1. isolated system of one neutral krypton atom and one neutral molybdenum atom, lowest-lying state found, measured from the free-atom dissociation limit: scalar-relativistic ωB97M-V (remark: not checked against measurements) interaction energy (0.3 Å apart) 9430.3 eV, interaction energy (0.35 Å apart) 6290.0 eV, interaction energy (0.4 Å apart) 4411.1 eV, interaction energy (0.45 Å apart) 3211.8 eV, interaction energy (0.5 Å apart) 2297.1 eV, interaction energy (0.6 Å apart) 1243.5 eV
2. gaseous NClBr⁻, triplet, in loosely held pieces, anion of: bromochloronitrogen: ωB97X-D3(BJ) N-Cl distance 1.595 Å, N-Br distance 4.780 Å, Br-N-Cl angle 0 degrees
3. H-Si(111) surface with each top Si atom singly terminated, etch step (*Si)SiHF2 + HCl(g) → *SiH + SiHClF2(g) (HCl breaking the last Si-Si back bond), cell area 1.15 nm²: r²SCAN+rVV10 (remark: not checked against measurements) adsorption energy before reaction (negative if bound) -0.20 eV, reaction energy (from the separated reactants to the separated products) -0.86 eV, reaction energy (from the separated reactants to the adsorbed products, before desorption) -1.04 eV, desorption energy of the gaseous product 0.18 eV
4. clean α-Al2O3(0001), O atom (in C5HF6O2; bonded to C, and to Al of the surface; one of 2 alike) of reacted hexafluoroacetylacetone (enol) (split into C5HF6O2 (on Al) and H (on O)), at a coverage of 0.73/nm²: r²SCAN ΔSCF on r²SCAN+rVV10 geometries (remark: not checked against measurements; other products may be lower) initial-state part of the O 1s shift (relative to O bonded to C in gaseous Hhfac) 0.45 eV
5. V_O + F near the interface of a-Al2O3 on bixbyite In2O3(001), in the bixbyite In2O3 region, d = 7.3 Å from interface 1: HISS (remark: one site in one model; not checked against measurements) binding energy (positive if bound) relative to a free F atom (charge +1 before and after) 6.10 eV, binding energy (positive if bound) relative to a free F atom (Fermi level at the VBM of bixbyite In2O3) 2.75 eV, binding energy (positive if bound) relative to a free F atom (Fermi level at mid-gap of bixbyite In2O3) 4.53 eV, binding energy (positive if bound) relative to a free F atom (Fermi level at the CBM of bixbyite In2O3) 5.94 eV
6. β-Si3N4(0001) with 6.0 NH2 and 6.0 NH per nm², reaction N-H* + SiH3(NSi2H6) → N-SiH3* + disilazane (first ligand exchange), 1.50 nm² cell: transition-state theory on r²SCAN+rVV10 (remark: this method missed its lab check on barriers; a higher saddle may lie on the way; a lower path may exist) log10 of the rate of crossing the barrier in s⁻¹ (from the gas at 1 Torr, per free site, 100 °C) -7.7, log10 of the rate of crossing the barrier in s⁻¹ (from the gas at 1 Torr, per free site, 200 °C) -6.2, log10 of the rate of crossing the barrier in s⁻¹ (from the gas at 1 Torr, per free site, 300 °C) -5.2, log10 of the rate of crossing the barrier in s⁻¹ (from the gas at 1 Torr, per free site, 400 °C) -4.5, log10 of the rate constant of crossing the barrier in s⁻¹ (from the adsorbed state, 100 °C) -1.3, log10 of the rate constant of crossing the barrier in s⁻¹ (from the adsorbed state, 200 °C) 1.4
7. wurtzite AlN (P63mc), Ce on Al's site, charge +1, no free-carrier scattering, 1e20 defects/cm³: PBEsol (partly with r²SCAN force constants) + T-matrix and Boltzmann transport (remark: the same calculation in r2SCAN missed its lab check on dopants that give free carriers; the defect's scattering is probably a little low) mean phonon-defect scattering rate (2 THz) 61 ns⁻¹, mean phonon-defect scattering rate (3 THz) 310 ns⁻¹, mean phonon-defect scattering rate (4 THz) 78 ns⁻¹, mean phonon-defect scattering rate (6 THz) 77 ns⁻¹, mean phonon-defect scattering rate (8 THz) 110 ns⁻¹, mean phonon-defect scattering rate (12 THz) 84 ns⁻¹
8. gas-phase PdOBr fragmenting into PdO and atomic bromine: r²SCAN-D4//ωB97X-D3(BJ) (remark: not checked against measurements) bond dissociation energy at 0 K 3.04 eV